trigonal RuRh₄Pt₇ (space group P-3m1, trigonal), Pd dopant on a Rh site (Pd_Rh) (site 1 of 2), doped with 6.25% palladium
functional: HSE
electronic DOS in a window of about ±0.4 eV centered on the Fermi energy: 1.112 states/eV per atom

monoclinic Nb₅GaSb₂ (space group C2/c, monoclinic), Cd dopant on a Ga site (Cd_Ga), 1 out of 4
functional: HSE
electronic DOS in a window of about ±0.4 eV centered on the Fermi energy: 0.386 states/eV per atom

monoclinic Co₆AgCu (space group C2/m, monoclinic), Ir dopant on a Co site (Ir_Co) (next to 2 Ag, 8 Co and 2 Cu), 1 out of 24
functional: GGA-PBEsol
electronic DOS in a window of about ±0.4 eV centered on the Fermi energy: 1.199 states/eV per atom
spin polarisation in the vicinity of the Fermi level: -70.04 %
net spin magnetization integrated over the cell: 39.15 Bohr magnetons
largest atomic spin magnetic moment: 1.773 Bohr magnetons

trigonal CoAl₆Si₂ (space group P31m, trigonal), neutral antisite Al on the Si sublattice (Al_Si), 27-site supercell
functional: M06-SX
electronic DOS in a window of about ±0.4 eV centered on the Fermi energy: 0.177 states/eV per atom

TiMoAl4 (space group I-4m2)
functional: SG4
electronic DOS in a window of about ±0.4 eV centered on the Fermi energy: 0.640 states/eV per atom

tetragonal ScHfPt₆ (space group P4/mmm, tetragonal)
functional: GGA-PBEsol
electronic DOS in a window of about ±0.4 eV centered on the Fermi energy: 0.440 states/eV per atom

Ca2TiPt3Si4 (space group P-4m2)
functional: TPSS
electronic DOS in a window of about ±0.4 eV centered on the Fermi energy: 0.472 states/eV per atom

LaScPtNiZn4 (space group Amm2)
functional: mBEEF
electronic DOS in a window of about ±0.4 eV centered on the Fermi energy: 0.489 states/eV per atom